{"formula": "HfVS4", "sg": "P2/c, monoclinic", "case": "nanosheet, layer number N = 1", "xc": "PBE+D3(BJ)", "cleavage energy [J/m²]": 0.5}
{"formula": "filled skutterudite LaFe4P12", "case": "neutral P vacancy, 34-atom simulation cell", "xc": "GGA-PBEsol", "DOS within ~0.4 eV of EF [states/eV per atom]": 0.244}
{"formula": "Al5PAs3Sb", "sg": "Imm2, orthorhombic", "xc": "GGA-PBE", "remark": "without LO-TO splitting", "highest-frequency Γ mode without LO–TO splitting [cm-1]": 405}
{"formula": "TaW2Si6", "sg": "C2/m, monoclinic", "case": "(100) slab, slab thickness = 11.9 Å", "xc": "r²SCAN", "E_vac − EF [eV]": 4.4}
{"formula": "HfO2", "case": "(001) film, about 10 Å thick", "xc": "GGA-PBEsol", "calculated band gap [eV]": 3.7}
{"formula": "LaPt2Si2", "sg": "P4/nmm, tetragonal", "xc": "GGA-PBE", "atomic volume [Å³/atom]": 19}
{"formula": "Ga2SeS", "sg": "R3m, rhombohedral", "xc": "MACE-MPA-0 (machine-learned potential)", "remark": "doubtful: it includes the strain energy of another functional's geometry", "ΔHf [eV atom⁻¹]": -0.6}
{"formula": "SnGeSi4", "sg": "Imm2, orthorhombic", "case": "(010) slab, H-passivated thin film, t = 6.0 Å", "xc": "HSE06@PBE", "CBM depth below vacuum [eV]": 2.9}
{"formula": "CsTiI2Cl", "sg": "P4/mmm, tetragonal", "xc": "SevenNet-l3i5 (machine-learned potential)", "remark": "doubtful: the cell and its end members may not have kept one structure", "energy of mixing ΔE_mix (reference states: CsTiCl3 and CsTiI3, both in space group Pm-3m) [meV per atom]": -14.40}
{"formula": "WSiC2", "sg": "R3m, rhombohedral", "case": "(11-20) slab, slab thickness = 9.3 Å", "xc": "PET-MAD-S 1.6 (machine-learned potential)", "specific surface energy [J/m²]": 2.4}
{"formula": "epsilon-InSe", "sg": "P-6m2", "xc": "vdW-DF2", "remark": "doubtful: the gap is so narrow that the bands may be inverted", "CBM effective mass [m_e]": 0.05, "observed": "InSe (phase not stated): electron mass = 0.143 m_e"}
{"formula": "D03 Mg3La", "xc": "GGA-PBEsol", "DOS within ~0.4 eV of EF [states/eV per atom]": 0.508}
{"formula": "Ga6N3P2As", "sg": "P3m1, trigonal", "xc": "GGA-PBEsol", "ΔHf [eV atom⁻¹]": -0.2}
{"formula": "SnPbSeTe", "sg": "P4/nmm, tetragonal", "case": "neutral Sn vacancy, vs. pure elements, 32 atoms/cell", "xc": "rev-vdW-DF2", "defect formation energy [eV]": 1.1}
{"formula": "HfNBr", "sg": "Pmmn, orthorhombic", "xc": "optB88-vdW", "calculated band gap [eV]": 2.3}
{"formula": "BaMn2Sb2", "sg": "I4/mmm, tetragonal", "case": "neutral H interstitial, vs. pure elements, 25 atoms/cell", "xc": "GGA-PBEsol", "defect formation energy [eV]": 0.3}
{"formula": "ScAlO3 perovskite", "sg": "Pnma, orthorhombic", "case": "(001) slab, slab thickness = 7.5 Å", "xc": "rigid-ion Morse (force field)", "specific surface energy [J/m²]": 2.3}
{"formula": "HfSe2", "case": "neutral Hf vacancy in a sheet, 36-atom cell, Hf-rich", "xc": "PBEsol+D3(BJ)-ATM", "remark": "doubtful: it includes the strain energy of another functional's geometry", "defect formation energy [eV]": 7.2}
{"formula": "CaCdF4", "sg": "R-3m, rhombohedral", "xc": "PBE+D4", "atomic volume [Å³/atom]": 14}
{"formula": "Sr2BrCl2I", "sg": "P-6m2", "xc": "WC", "calculated band gap [eV]": 3.0}
{"formula": "AlB2-type ZrB2", "sg": "P6/mmm", "case": "neutral B interstitial, 24-atom cell", "xc": "r²SCAN", "DOS within ~0.4 eV of EF [states/eV per atom]": 0.149}
{"formula": "double perovskite Ba2CaIrO6", "case": "La dopant on a Ba site, 1 out of 6", "xc": "DFT-LDA", "energy of substitution [eV]": -1.8}
{"formula": "Hf2ZrVTiN5", "sg": "Imm2", "xc": "GGA-PBEsol", "atomic volume [Å³/atom]": 11}
{"formula": "1T-SnSe2", "sg": "P-3m1, trigonal", "case": "nanosheet, 2-layer", "xc": "DFT-LDA", "CBM depth below vacuum [eV]": 5.5, "observed": "SnSe2 (P-3m1): electron affinity = 5.18 eV (n-type)"}
{"formula": "Sc2InN3", "sg": "P-3m1, trigonal", "case": "(10-10) slab, slab thickness = 11.2 Å", "xc": "GGA-PBEsol", "specific surface energy [J/m²]": 2.9}
{"formula": "Al8AsP7", "sg": "P3m1, trigonal", "xc": "PBE+D3(BJ)", "remark": "doubtful: it includes the strain energy of another functional's geometry", "ΔHf [eV atom⁻¹]": -0.6}
{"formula": "In2GaAl3N6", "sg": "P31m, trigonal", "case": "Zn dopant on an In site, 1 out of 6", "xc": "MACE-MPA-0+D3(BJ) (machine-learned potential)", "energy of substitution [eV]": 0.2}
{"formula": "TaMo2", "sg": "Cmcm, orthorhombic", "xc": "EAM (force field)", "atomic volume [Å³/atom]": 16}
{"formula": "SnCrTe3", "case": "nanosheet", "xc": "DFT-LDA", "average nearest-neighbor distance [Å]": 2.701, "vertical distance between the top and bottom atoms [Å]": 3.368, "cell parameter a [Å]": 6.880, "average bond length from Sn to its 4 closest atoms [Å]": 2.750}
{"formula": "Y2Pt2BiSb", "sg": "R3m, rhombohedral", "case": "(11-20) slab, slab thickness = 7.1 Å", "xc": "GGA-PBE", "average nearest-neighbor distance [Å]": 2.806, "distance between the top and bottom atomic planes of the slab [Å]": 5.273, "shortest interatomic distance d_min [Å]": 2.720}
{"formula": "TlGaSSe", "sg": "P3m1", "case": "sheet, 2 layers", "xc": "DFT-LDA", "remark": "doubtful: the gap is so narrow that the bands may be crossed or inverted", "calculated band gap [eV]": 0.0}
{"formula": "antifluorite Mg2Ge", "sg": "Fm-3m", "xc": "GGA-PBEsol", "ΔHf [eV atom⁻¹]": -0.3, "observed": "formation enthalpy = -115 kJ/mol, or -0.399 eV/atom (CaF2 type (C1), 298 K)"}